Formula & System & Theory & Remark & log10 uptake rate on W(110) minus log10 uptake rate on SiO$_{2}$ at 150 °C & log10 uptake rate on W(110) minus log10 uptake rate on SiO$_{2}$ at 250 °C & log10 uptake rate on W(110) minus log10 uptake rate on SiO$_{2}$ at 350 °C \\
\hline
pair of bare W(110) and, as its reference, amorphous SiO$_{2}$ with 4.1 OH/nm² & initial uptake of tetraisopropoxohafnium after the inhibitor aniline (100 Pa; a full layer wherever it stays), precursor pressure at the surface 10 Pa & transition-state theory on optB88-vdW//r2SCAN+rVV10 (no better than guessing on published processes) & r2SCAN+rVV10 missed its lab check on sticking probabilities; first steps on ideal surfaces, not a film's selectivity; one patch of a glass that a learned potential made; the slab has a lower form; this approach missed its lab check on selectivity; uptake on W(110) may be too high & 0.0 & 0.0 & 0.0 \\